First-principles data

CH4 adsorbed on Mo(321) with an C precoverage of 5.4 nm⁻², lateral cell area: 1.11 nm² by rev-vdW-DF2 (remark: the surface itself rearranges; the layer rearranges into a lower form than its reference; the layer has a lower arrangement that the search missed) -> closest C(ads)–Mo(surf) contact 2.55 Å, length of the longest C-H bond within the adsorbed species 1.12 Å
0.25 ML O(fcc)/Ir(111)-(2×2), W atom (in Cl5W; bonded to 5 Cl, and to O of the surface) of reacted WCl6 (split into Cl5W (on Ir and O) and Cl (on Ir)), surface coverage 0.98 nm⁻² by r2SCAN ΔSCF on r2SCAN+rVV10 geometries (remark: not checked against measurements; other products may be lower; less sure for a transition metal in a compound) -> tungsten 4f7/2 core-electron binding energy shift (ΔCEBE) from W bonded to 6 Cl in gaseous WCl6, after addition of the work function of the surface without adsorbate -4.19 eV, tungsten 4f7/2 chemical shift (initial-state part, relative to tungsten bonded to 6 Cl in WCl6 vapour, after adding the work function of the surface without adsorbates) -1.05 eV, final-state (FS) term of the W 4f7/2 CLS (ref. W bound to 6 Cl in WCl6 gas, adsorbate-free surface WF added) -3.14 eV
tetragonal Nb5Ge3, DFT-r2SCAN optimised crystal structure by hybrid DFT (HSE06) -> resistivity–mean free path product for transport along a, constant-λ approximation 22.5 ×10⁻¹⁶ Ω m², ρ₀λ product along c (constant mean free path approximation) 31.2 ×10⁻¹⁶ Ω m², resistivity × mean free path (constant MFP, based on direction-averaged conductivity) 24.8 ×10⁻¹⁶ Ω m²
H-terminated Si(100)-(2×1) (initially one H per dimer atom) with 5.1 H atoms per nm² replaced by F, recoil ejection of SiF from the surface, single 8.61 eV recoil event, entire SiF fragment knocked perpendicularly away from the surface, initially held by 3 Si–Si bonds with its Si atom 1.52 Å lower than the highest atom, lateral cell area 1.18 nm², 0 K by r2SCAN molecular dynamics -> ΔPE at 100.3 fs 6.47 eV, ΔPE at 125.8 fs 6.70 eV
a-Al2O3 slab with 7.2 surface OH per nm², tetrakis(dimethylamido)molybdenum adsorbed on a full inhibitor layer of (dimethylamino)trimethylsilane (bound by SiMe3(NMe2) + H* → SiC3H9* + C2H7N; 2.7 per nm²), less one molecule per cell,, slab cell with a surface area of 1.11 nm² by transition-state theory on r2SCAN+rVV10 (remark: not checked against measurements; one patch of a glass that a learned potential made; the slab has a lower form; with estimated vibrations) -> Arrhenius activation energy of molecular desorption at 250 °C 0.77 eV, log10 of the pre-exponential for desorption of the adsorbed molecule without reaction, in s⁻¹, at 250 °C 18.6, common logarithm of k_des in s⁻¹ for the molecularly adsorbed species leaving intact at 150 °C 9.5, common logarithm of k_des in s⁻¹ for the molecularly adsorbed species leaving intact at 250 °C 11.3, common logarithm of k_des in s⁻¹ for the molecularly adsorbed species leaving intact at 350 °C 12.4
Si3Ge (space group P-4m2) in which In replaces 1.56% of the Ge atoms (1.9×10²⁰ cm⁻³), ordered alloy, periodically repeated neutral dopants, lattice constants fixed at the undoped r2SCAN values, no SOC by TASK on r2SCAN geometries (remark: the same calculation in HSE06 missed its lab check) -> m_opt,c of the pristine host under rigid-band hole doping to the same carrier concentration 0.283 m_e, rigid-band in-plane (⊥ c) optical effective mass of the undoped host at the same hole density 0.288 m_e
TiSi2 (space group No. 70), fluorine trapped by the silicon vacancy, F neighbouring 2 Ti and 1 Si, vacancy creation included, F from HF precursor giving off H2, Si removed to its elemental phase by PBEsol on rescaled r2SCAN geometries (remark: not checked against measurements) -> energy of solution ΔE_sol (ZPE not included) 2.70 eV, ZPE-corrected solution energy (ZPE from r2SCAN) 2.63 eV
a-TiO2 slab with 4.1 surface OH per nm², reaction O-H* + Hf(NMe2)4 → O-Hf(NMe2)3* + HNMe2 (Hf(NMe2)4 = tetrakis(dimethylamido)hafnium) at a full inhibitor layer of (dimethylamino)trimethylsilane (bound by SiMe3(NMe2) + H* → SiC3H9* + C2H7N; 3.4 per nm²), less one molecule per cell,, slab cell with a surface area of 1.46 nm² by HSE06-D3(BJ)//r2SCAN+rVV10 (remark: not checked against measurements; one patch of a glass that a learned potential made) -> ΔETS (vs. separated reactants) -0.91 eV, Ea from the adsorbed state 0.06 eV, ΔE‡ shift of the TS level by the inhibitor (inhibited − uninhibited, best site on each) 1.42 eV, ΔE_rxn (separated reactants → adsorbed products) -2.12 eV, overall energy change of reaction from isolated reactants to isolated products -1.50 eV
amorphous InGaZnO4 (a-InGaZnO4), O atom (of a hydroxyl; neighbours Ga at 1.90 Å (which has 4 O), In at 2.25 Å (6 O); H at 0.988 Å; 0.99 Å from the defect) at interstitial H (charge -1; as a hydroxyl; nearest metals Ga at 2.4 Å, In at 2.6 Å, Ga at 2.7 Å, Zn at 2.8 Å and In at 3.3 Å) by LAK on r2SCAN geometries (remark: such values missed their lab check; a learned potential made the glass; it may ionize in a larger cell; metals trap two of the electrons, and in HSE06 such forms are almost never as stable as charge +1) -> ¹⁷O QCC (C_Q) 6.29 MHz, ηQ 0.82
(10-10) surface of AlN with one NH2 group bonded to each outermost aluminum and one hydrogen atom to each outermost nitrogen, band of the N-H stretch of weakly hydrogen-bonded NH bonded to three Al (one mode per cell) at the reacting site before the step N-H* + MoO2Cl2 → N-MoO2Cl* + HCl, A_cell = 0.9 nm² by r2SCAN+rVV10 -> ⟨d⟩ of the stretching bonds 1.029 Å, Cartesian IFC between the bonded atoms in the bond direction 36.1 eV/Å², hydrogen-bonding distance r(H···N) 2.24 Å
gas-phase EI fragmentation pathway C2F5I + e⁻ → [CF2I]⁺ + CF3 + 2e⁻, parent molecule: pentafluoroiodoethane by ωB97M-V//ωB97X-D3(BJ) -> thermodynamic threshold energy at 0 K 11.95 eV
CH3N(C)CHCN(CH)CH3 adsorbed on Co(0001) by rev-vdW-DF2 -> adsorbate net charge from Bader charge analysis -0.88 e, work function change upon adsorption at one adsorbate per 0.85 nm² -1.83 eV, highest harmonic wavenumber of the adsorbate 3084 cm-1